Computed values

When the (010) surface of U2CrN3 (Immm) (thickness t = 7.4 Å) is calculated with TM (remark: doubtful), the net magnetic moment μ is 0.6 μ_B/atom.
When a neutral Te-on-Sn antisite in ZrSnS2Te2 (P-3m1) (24-atom cell) is calculated with r2SCAN+D3(BJ), the density of states N(E) averaged over approximately EF ± 0.4 eV is 0.385 states/eV per atom.
We ran DFT-PBEsol on a neutral vacancy on the O sublattice (site 1 of 2) in WPO4F (C2/c) (28-atom supercell) and found that its density of states N(E) averaged over approximately EF ± 0.4 eV is 0.550 states/eV per atom.
When Bi substituting for P in K2BaMgP2O8 (P-3m1) (1 in 6) is calculated with SevenNet-0+D3(BJ) (machine-learned potential), the energy of substitution is 8.5 eV.
When a F dopant on an O site (site 4 of 4) in YLuTa2O8 (C2) (6.25% F doping) is calculated with PBE0@PBE, the computed widest DOS gap near the Fermi level EF is 4.374 eV, the computed gap between the highest occupied and lowest unoccupied levels is 2.110 eV, the total spin moment per cell is 1 μ_B and the largest local spin magnetic moment μ_spin is 0.573 μ_B.
When a neutral Mg-on-Bi antisite in Mg4Bi3 (I-43d) (28-atom supercell) is calculated with r2SCAN+SOC, the density of states N(E) averaged over approximately EF ± 0.4 eV is 0.299 states/eV per atom.
When the (10-10) surface of HfN (P63/mmc) (thickness t = 8.1 Å) is calculated with SevenNet-0 (machine-learned potential), the surface energy σ is 1.9 J/m².
When CdHgZn2Sn4Sb8 (C2) is calculated with DFT-r2SCAN, the density is 5.887 g/cm³, the average nearest-neighbor distance is 2.706 Å, the unit-cell edge length a is 9.085 Å, the length of lattice vector b is 12.95 Å, the c-axis length is 9.079 Å and the conventional unit cell angle β is 90.05 deg.